Calculated properties

crystal  symmetry  theory  result  observed
sulvanite-type Cu3TaSe4  -  HSE06 hybrid DFT  computed lowest direct bandgap 3.03 eV; computed band gap including spin-orbit coupling 2.42 eV  band gap 2.35 eV (sulvanite)
PbScIn5Hf(BO3)8  R3  r2SCAN meta-GGA  compression modulus 142 GPa  -